| formula | space group | case | method | remark | result |
|---|---|---|---|---|---|
| In$_{6}$Zr$_{5}$Mg | P$\bar{1}$ | Hf$_{\mathrm{Zr}}$ defect (next to 8 In, 1 Mg and 3 Zr), 1 in 10 | DFT-PBEsol | - | substitution energy 0.36 eV |
| BiCuBa(110) slab | I4$_{1}$md | 5.0 Å film | DFT-PBEsol | - | surface energy 0.57 J/m2 |
| SnInBr$_{3}$ | R3c | - | hybrid DFT (HSE06) | - | theoretical widest gap near the Fermi level 2.099 eV; theoretical gap between filled and empty levels 2.099 eV |
| Rb2P2MnS6 | P21/c | (010) surface, 6.1 Å film | hybrid DFT (HSE06) | - | net moment 0.45 μB/atom |
| ZrPd2Sb | P63/mmc | - | rev-vdW-DF2 | - | density of states within about 0.4 eV of the Fermi level 0.559 states/eV per atom |
| Sn$_{3}$In | - | film with its surfaces parallel to the (0001) planes, about 11 Å thick, with Al for the outermost In | DFT (LDA) | - | work function 4.26 eV |
| Ga$_{2}$In$_{3}$PSb$_{4}$(11$\bar{2}$0) slab | R3m | 4.4 Å film | DFT-PBEsol | - | surface energy 0.34 J/m2 |
| Ag$_{2}$Pd$_{5}$Zr(100) slab | I4/mmm | 10.1 Å film | HSE12 | doubtful: it includes the strain energy of another functional's geometry | surface energy 1.44 J/m2 |
| BaH$_{2}$O$_{7}$Br$_{2}$ | C2/c | neutral O$_{\mathrm{i}}$ defect, 24-atom cell | DFT (r2SCAN) | - | largest shift of a host atom 0.824 Å |
| Sn$_{2}$NiMg(100) slab | Cmmm | 4.6 Å film | DFT (r2SCAN) | - | work function 4.17 eV |
| Hf$_{4}$C$_{3}$Ge | P6$_{3}$/mmc | neutral v$_{\mathrm{C}}$ defect (site 1 of 2), 48-atom cell | DFT-PBEsol | - | density of states within about 0.4 eV of the Fermi level 0.265 states/eV per atom |
| Zn$_{5}$Ag$_{2}$Ir | C2/m | neutral v$_{\mathrm{Ag}}$ defect, 32-atom cell | DFT-PBEsol | - | density of states within about 0.4 eV of the Fermi level 0.310 states/eV per atom |
| OsKOCl$_{4}$ | C2/m | - | DFT (r2SCAN) | - | theoretical band gap 0.00 eV |
| Cr$_{3}$Hf$_{4}$C$_{2}$N$_{5}$ | R3m | - | DFT-PBEsol | - | density of states within about 0.4 eV of the Fermi level 0.408 states/eV per atom; spin polarisation near the Fermi level 24.91 %; largest spin moment on one atom 1.892 μB |
| PdAuAg4 | C2/m | (100) surface, 8.5 Å film | r2SCAN+SOC | - | work function 4.08 eV |
| Rh2PtCuAl8 | C222 | neutral Cu-on-Pt antisite, 48-atom cell | DFT (r2SCAN) | - | density of states within about 0.4 eV of the Fermi level 0.378 states/eV per atom |
| LaPt2Ge | Cmcm | - | PET-OMat-S (machine-learned potential) | - | shear modulus (Hill average) 16.05 GPa; Young's modulus (Hill average) 45.97 GPa; Poisson's ratio (Hill average) 0.432; longitudinal speed of sound in a polycrystal 3.346 km/s; transverse speed of sound in a polycrystal 1.159 km/s; elastic Debye temperature 142.4 K |
| Ruddlesden–Popper potassium tetrafluoronickelate(II) | - | (001) facet, 6.5 Å film | DFT-PBEsol | not the ground state | electron affinity 3.16 eV |
| Ca2Cu2AsSb | P-6m2 | neutral Cu vacancy (next to 3 Sb), 24-atom cell, from the pure elements | DFT-PBEsol | - | defect formation energy -0.04 eV |
| IrFeHf$_{2}$ | Fm$\bar{3}$m | - | BEEF-vdW | - | density of states within about 0.4 eV of the Fermi level 0.522 states/eV per atom; spin polarisation near the Fermi level 44.10 %; largest spin moment on one atom 1.360 μB |
| TiSn3S2Se6 | P3m1 | Zr substituting for Ti, 1 in 4 | rVV10 | - | substitution energy -0.92 eV |
| GaPdLa | P$\bar{6}$m2 | In$_{\mathrm{Ga}}$ defect, 1 in 12 | SevenNet-0 (machine-learned potential) | doubtful: it relaxed to a cell whose proportions differ from the given one's by over 8% | substitution energy 0.28 eV |
| Sc4CoCu3 | P4/mmm | - | HISS | - | density of states within about 0.2 eV of the Fermi level 0.455 states/eV per atom; spin polarisation near the Fermi level 12.97 %; largest spin moment on one atom 1.601 μB |
| potassium tetrachloroferrate(III) (KFeCl$_{4}$) | P2$_{1}$/c | (001) facet, 4.9 Å film | r2SCAN+rVV10 | - | electron affinity 5.27 eV |
| Sr2CuSi | R3m | - | DFT-PBEsol | - | energy of formation -0.32 eV/atom |
| Pb$_{3}$MgS$_{4}$(11$\bar{2}$0) slab | R$\bar{3}$m | 10.1 Å film | DFT-PBEsol | - | surface energy 0.52 J/m2 |
| Cd$_{4}$SSe$_{2}$Te | Amm2 | P$_{\mathrm{S}}$ defect, 1 in 4 | DFT (r2SCAN) | - | lattice constant a 4.336 Å; lattice constant b 8.645 Å; lattice constant c 12.55 Å; mean distance from the doped site to its 4 nearest neighbours 2.533 Å; change in volume per atom -0.224 % |
| SnInTi$_{4}$C$_{2}$(11$\bar{2}$0) slab | P$\bar{6}$m2 | 4.7 Å film | DFT (r2SCAN) | - | surface energy 2.20 J/m2 |
| SbGaS$_{2}$Te | Cc | - | DFT-PBEsol | - | shortest distance between two atoms 2.262 Å |
| Ti8In | I4/mmm | (001) surface, 3.9 Å film | DFT-PBEsol | - | work function 3.79 eV |
| AlScN$_{2}$ | R3m | C$_{\mathrm{N}}$ defect (next to 4 Sc), 1 in 16 | DFT-PBEsol | - | net spin moment of the cell 1 μB; largest spin moment on one atom 0.474 μB |
| Rh$_{2}$Ru(11$\bar{2}$0) slab | P$\bar{3}$m1 | 4.0 Å film | MS-PBEl | doubtful: it includes the strain energy of another functional's geometry | surface energy 2.74 J/m2 |